Simulation summary

Crystal; Space group; System; Theory; γ_surf [J/m2]
Co2Ni2GeSi3; Fmm2; (110) surface, 8.8 Å film; PET-OMat-S (machine-learned potential); 1.04
tetragonal Mn2GaGe(110) slab; #107; 5.7 Å thin film; MACE-MPA-0 (machine-learned potential); 1.33